## non-crystalline InGaZnO4, O atom (bonded to 1 In, 1 Ga and 2 Zn; 3.19 Å from the defect) at an O vacancy holding one H (charge -1; as H on metal; the missing O was bonded to 2 In and 1 Zn; nearest metals In at 2.0 Å, In at 2.1 Å, Zn at 2.4 Å, Ga at 2.8 Å and Ga at 2.9 Å)
r2SCAN results
remark: not checked against measurements; a learned potential made the glass; metals trap two of the electrons, and in HSE06 such forms are almost never as stable as charge +1; without the cell's charged background, about 0.2 eV higher per unit of positive charge; with the core hole its sign may differ
initial-state ΔBE(O 1s) vs. the O mean in the defect-free film: 0.22 eV
initial-state chemical shift of the O 1s XPS binding energy from the same atom's defect-free value: 0.24 eV